Computed values

Q: What does PBEsol give for the band of the Si-O stretch of OH bonded to Si (mixed with the motion of the slab's own bonds; bend of OH bonded to Si; 2 modes per cell) at the reacting site before the step O-SiMe3* + InMe3 → O-InMe2* + SiMe4 (earlier: SiMe3(NMe2) binds at O-H and loses NMe2 as HNMe2) on α-cristobalite SiO2(101) with 4.9 single silanols per nm² (1.6 nm² cell)?
A: The ⟨d⟩ of the stretching bonds is 1.634 Å.